Computed values

| Compound | Case | Theory | Remark | Isotropic HFCC of ²⁹Si [MHz] | ²⁹Si dipolar hyperfine coupling T (A∥ = a_iso + 2T) [MHz] |
|---|---|---|---|---|---|
| c-silicon | S–Sn complex (S(Si)–Sn(Si)), charge +1, spin 1/2, about C3v symmetry, nucleus: Si with 4 Si at 2.35 to 2.36 Å, 8.12 Å from the atom with the most spin, mean of 3 alike | r2SCAN on HSE06 geometries | probably depends on the cell's size; the isotropic part lacks core polarization | -9.33 | -0.24 |